{"compound": "tetragonal GaSc2N3", "space_group": "#139", "method": "rSCAN", "calculated band gap [eV]": 0.84}